MoVS₃Te (#187), W atom occupying a Mo lattice site (W(Mo)) (next to 6 S), site fraction 1/6 / r²SCAN+D3(BJ) / lattice constant a 3.254 Å / lattice constant c 25.27 Å / mean distance from the doped site to its 6 nearest neighbours 2.415 Å / change in volume per atom 0.050 %
K₂AsHF₆ (#1) / hybrid DFT (HSE06) / lattice constant a 4.847 Å / lattice constant b 6.447 Å / lattice constant c 6.968 Å
Hg5ZnS6 (P3m1) / DFT (r2SCAN) / lattice constant a 4.115 Å / lattice constant c 20.37 Å
TaCo₂NiSi₅ (tantalum cobalt nickel silicide), thin (112̄0)-oriented layer, ca. 8 Å thick, in the ordered crystal's own setting / DFT (PBEsol) / lattice constant a 6.593 Å / lattice constant b 9.590 Å / mean distance to the nearest neighbour 2.285 Å / height between the outermost atoms 5.950 Å
wolframite-type MgMoO₄, Zn atom occupying a Mo lattice site (Zn(Mo)), site fraction 1/4 / DFT (r2SCAN) / lattice constant a 4.662 Å / lattice constant b 5.769 Å / lattice constant c 4.983 Å / mean distance from the doped site to its 4 nearest neighbours 1.961 Å / change in volume per atom 2.330 %
L11 PtCu, Ti atom occupying a Pt lattice site (Ti(Pt)), site fraction 1/16 / DFT (r2SCAN) / lattice constant a 2.723 Å / lattice constant c 12.72 Å / mean distance from the doped site to its 12 nearest neighbours 2.661 Å / change in volume per atom 0.057 %
ordered Mg₀.₆Zn₀.₄ (#71) / DFT (r2SCAN) / lattice constant a 4.455 Å / lattice constant b 5.494 Å / lattice constant c 7.795 Å / density 3.545 g/cm³ / mean distance to the nearest neighbour 2.655 Å / shortest distance between two atoms 2.466 Å
RhCu2 (P-3m1) / DFT (r2SCAN) / lattice constant a 2.618 Å / lattice constant c 6.269 Å / density 10.26 g/cm³ / mean distance to the nearest neighbour 2.542 Å / shortest distance between two atoms 2.504 Å